Calculated properties

Crystal	System	Functional	Result
NH2 adsorbed on hydroxylated monoclinic ZrO2(-111), with 4.5 bridging OH per nm²	coverage 0.75 per nm², intact	r2SCAN+rVV10	shortest interfacial N-Zr bond, adsorbate N to substrate Zr 2.35 Å; length of the shortest N-H···O H-bond, measured from the adsorbate H atom to the acceptor 2.13 Å; largest Δd(N-H) on adsorption -0.007 Å
CH3NH2 adsorbed on Si-terminated ZrSi2(021) (axes c < a < b)	-	rev-vdW-DF2	nearest-neighbour N_ads–Zr_surf distance 2.45 Å; C–H bond length in the adsorbate 1.10 Å; C–N bond length in the adsorbate 1.48 Å; N–H bond length in the adsorbate 1.03 Å